Simulation summary

One HCl molecule in low-density a-SiO$_{2}$ (guest at the saddle point in one glass model's migration bottleneck, inside a ring with 9 Si and 9 O members, centred 2.72 Å from the nearest atom before gas insertion, tightest contact H to O 2.71 Å) was studied in r2SCAN+rVV10 (remark: the glass is a bond-switching model; the top is approximate, as no saddle converged), where its net AIM charge on the molecule equals 0.02 e, its bond length r of the molecule equals 1.280 angstrom, its maximum displacement d$_{max}$ of any glass atom equals 0.24 angstrom and its deformation energy of the glass equals 0.07 eV. One CH4 molecule in methyl-terminated OSG (SiCOH) with Me/Si ≈ 0.67 (Si$_{27}$C$_{18}$O$_{45}$H$_{54}$ cell) (transition state with a closest contact of 2.15 Å between two H atoms, at the bottleneck of one cell, centered 1.77 Å from the nearest atom of the glass before insertion) was studied in r2SCAN+rVV10 (remark: the glass is a bond-switching model; the gas only turns or shifts at the saddle; one of the path's saddles is unconfirmed, so the barrier may be too low; a lower path may be missing; the top is approximate, as no saddle converged), where its net AIM charge on the molecule equals 0.00 e, its maximum intramolecular bond distance equals 1.092 angstrom, its maximum displacement d$_{max}$ of any glass atom equals 1.39 angstrom and its deformation energy of the glass equals 0.21 eV. Within r2SCAN+rVV10, one NO molecule in amorphous SiOCN with 11% H (modelled as Si40O40N18C10H14) (at one cell's lowest site, centred 2.69 Å from the nearest atom of the undisturbed glass, closest contact N to H 2.44 Å, at rest) (remark: the glass is a bond-switching model; the search can miss sites where the gas takes an electron or reacts) is found to have a net AIM charge on the molecule of -0.03 e, a guest-to-free-molecule spin moment ratio of 0.99, a bond length r of the molecule of 1.164 angstrom, a maximum displacement d$_{max}$ of any glass atom of 0.05 angstrom and a deformation energy of the glass of 0.00 eV. One CO2 molecule in SiCO glass without hydrogen (carbon content 9 at.%, represented by Si$_{42}$C$_{10}$O$_{64}$) (guest at the saddle point in one glass model's migration bottleneck, inside a ring with 9 Si and 9 O members, centred 2.43 Å from the nearest atom before gas insertion, tightest contact C to O 2.52 Å) was studied in r2SCAN+rVV10 (remark: the glass is a bond-switching model; for the intact gas, which may also react with the glass), where its net AIM charge on the molecule equals -0.02 e, its maximum intramolecular bond distance equals 1.172 angstrom, its maximum displacement d$_{max}$ of any glass atom equals 0.17 angstrom and its deformation energy of the glass equals 0.11 eV. One H2O molecule in FSG (SiOF) with 7 at.% F (modeled as Si$_{36}$F$_{8}$O$_{68}$) (at rest in the lowest-energy site of one cell, centered 3.23 Å from the nearest atom of the pristine glass, shortest contact H–F 2.33 Å) was studied in r2SCAN+rVV10 (remark: the glass is a bond-switching model), where its net AIM charge on the molecule equals 0.01 e, its maximum intramolecular bond distance equals 0.969 angstrom, its maximum displacement d$_{max}$ of any glass atom equals 0.07 angstrom and its deformation energy of the glass equals 0.03 eV. One N2 molecule in a-SiC:H (42 at.% H, Si$_{40}$C$_{44}$H$_{60}$) (at rest in the lowest-energy site of one cell, centered 2.3 Å from the nearest atom of the pristine glass, shortest contact N–H 2.43 Å) was studied in r2SCAN+rVV10 (remark: the glass is a bond-switching model), where its net AIM charge on the molecule equals -0.05 e, its bond length r of the molecule equals 1.114 angstrom, its maximum displacement d$_{max}$ of any glass atom equals 0.30 angstrom and its deformation energy of the glass equals 0.05 eV. Within r2SCAN+rVV10, one CO2 molecule in amorphous SiO$_{2}$ network averaging 1/6 OH group per Si atom (model stoichiometry Si$_{36}$O$_{75}$H$_{6}$) (at the top of the barrier in one periodic cell's bottleneck, closest contact 1.83 Å between O of the gas and H of the glass, opening centred 2.14 Å from the nearest atom of the undisturbed structure) (remark: the glass is a bond-switching model; a lower path may be missing) is found to have a net AIM charge on the molecule of -0.02 e, a maximum intramolecular bond distance of 1.174 angstrom, a maximum displacement d$_{max}$ of any glass atom of 0.89 angstrom, a deformation energy of the glass of 0.39 eV and a residual deformation energy of the host after guest removal of 0.04 eV. Within r2SCAN+rVV10, one H2O molecule in OSG (SiCOH) with a Si-CH$_{2}$-Si to Si-O-Si ratio of 1:3 (Si$_{32}$C$_{16}$O$_{48}$H$_{32}$ cell) (saddle point at the diffusion bottleneck in one simulation cell, ring of 8 Si + 2 C + 6 O, center 1.51 Å from the nearest unperturbed host atom, closest contact d(H–O) = 1.78 Å) (remark: the glass is a bond-switching model) is found to have a net AIM charge on the molecule of -0.02 e, a maximum intramolecular bond distance of 0.970 angstrom, a maximum displacement d$_{max}$ of any glass atom of 1.21 angstrom and a deformation energy of the glass of 0.32 eV. Within r2SCAN+rVV10, one CO molecule in hydrogenated amorphous silicon carbonitride (a-SiCN:H, 39 at.% H, Si$_{36}$N$_{22}$C$_{28}$H$_{54}$ cell) (at the top of the barrier in one periodic cell's bottleneck, closest contact 2.32 Å between O of the gas and H of the glass, opening centred 2.1 Å from the nearest atom of the undisturbed structure) (remark: the glass is a bond-switching model; for the intact gas, which may also react with the glass) is found to have a net AIM charge on the molecule of -0.04 e, a bond length r of the molecule of 1.139 angstrom, a maximum displacement d$_{max}$ of any glass atom of 0.83 angstrom and a deformation energy of the glass of 0.16 eV. One N2 molecule in non-crystalline Si$_{4}$O$_{5}$N$_{2}$ (at one cell's bottleneck, in a ring of 6 Si, 3 N and 3 O atoms, centred 2.06 Å from the nearest atom of the undisturbed glass, closest contact N to N 2.38 Å, at the transition state) was studied in r2SCAN+rVV10 (remark: a learned potential made the glass), where its net AIM charge on the molecule equals -0.11 e, its bond length r of the molecule equals 1.114 angstrom, its maximum displacement d$_{max}$ of any glass atom equals 0.53 angstrom and its deformation energy of the glass equals 0.92 eV. One triplet O2 molecule in hydrogenated amorphous carbon (a-C:H) with 36% H (modelled as C96H54) (at one cell's bottleneck, in a ring of 21 C atoms, centred 1.44 Å from the nearest atom of the undisturbed glass, closest contact O to H 1.94 Å, at the transition state) was studied in r2SCAN+rVV10 (remark: the glass is a bond-switching model; the search can miss sites where the gas takes an electron or reacts), where its net AIM charge on the molecule equals -0.14 e, its guest-to-free-molecule spin moment ratio equals 0.93, its bond length r of the molecule equals 1.235 angstrom, its maximum displacement d$_{max}$ of any glass atom equals 0.66 angstrom and its deformation energy of the glass equals 0.46 eV.